DFT results

transition-state theory on RPBE with r2SCAN+rVV10's prefactor gives a single Mo adatom on the Mo_0.75In_0.25 surface alloy on Mo(110) (alloyed in the top layer only) (remark: not checked against measurements; the added element's arrangement is assumed) a rate per path of hopping in the easiest direction (25 °C) of 3.7e-16 s⁻¹, a rate per path of hopping in the easiest direction (100 °C) of 2.1e-10 s⁻¹, a rate per path of hopping in the easiest direction (250 °C) of 0.00075 s⁻¹ and a rate per path of hopping in the easiest direction (400 °C) of 3.2 s⁻¹. transition-state theory on PBEsol with r2SCAN+rVV10's prefactor predicts that a single Ru adatom on W(110) covered by one pseudomorphic Au layer (remark: not checked against measurements; the added element's arrangement is assumed) has a rate per path of hopping in the easiest direction (25 °C) of 2900 s⁻¹, a rate per path of hopping in the easiest direction (100 °C) of 180000 s⁻¹, a rate per path of hopping in the easiest direction (250 °C) of 2e+07 s⁻¹ and a rate per path of hopping in the easiest direction (400 °C) of 2.8e+08 s⁻¹. transition-state theory on r2SCAN+rVV10 gives a single Ru adatom on I-covered Cu(100) (θ_I = 0.25 ML) (remark: not checked against measurements; the added element's arrangement is assumed) a rate per path of hopping in the easiest direction (25 °C) of 24 s⁻¹, a rate per path of hopping in the easiest direction (100 °C) of 4200 s⁻¹, a rate per path of hopping in the easiest direction (250 °C) of 1.6e+06 s⁻¹ and a rate per path of hopping in the easiest direction (400 °C) of 4.1e+07 s⁻¹. transition-state theory on r2SCAN+rVV10 predicts that a single Co adatom on 0.25 ML N/Co(0001) (remark: not checked against measurements; the added element's arrangement is assumed; the prefactor is assumed, and may be tenfold off) has a rate per path of hopping in the easiest direction (25 °C) of 0.00014 s⁻¹, a rate per path of hopping in the easiest direction (100 °C) of 0.39 s⁻¹, a rate per path of hopping in the easiest direction (250 °C) of 3500 s⁻¹ and a rate per path of hopping in the easiest direction (400 °C) of 590000 s⁻¹. transition-state theory on r2SCAN+rVV10 with PBEsol's prefactor predicts that a single adatom of Cu on Ru(0001) with one quarter of its top-layer sites taken by Mg (remark: not checked against measurements; the slab's magnetism may be an artefact; the added element's arrangement is assumed) has a rate per path of hopping in the easiest direction (25 °C) of 20 s⁻¹, a rate per path of hopping in the easiest direction (100 °C) of 3500 s⁻¹, a rate per path of hopping in the easiest direction (250 °C) of 1.3e+06 s⁻¹ and a rate per path of hopping in the easiest direction (400 °C) of 3.3e+07 s⁻¹.